Simulation summary

aminated monoclinic HfO2(001), with 3.8 bridging NH2 and 3.8 bridging OH per nm², reaction Ru(tmm)(CO)3 → Ru(tmm)(CO)2* + CO (Ru(tmm)(CO)3 = tricarbonyl(trimethylenemethane)ruthenium), 1.06 nm² cell | r2SCAN+rVV10 (remark: the slab has a lower form) | d$_{TS}$(Ru–O) of the bond formed in the reaction 3.01 Å | Ru–C separation at the saddle point for the bond that breaks 2.89 Å | lower bound on ν$_{imag}$ of the transition state 98 cm^-1 | ZPE contribution to the energy of the transition state measured from the separated reactants -0.04 eV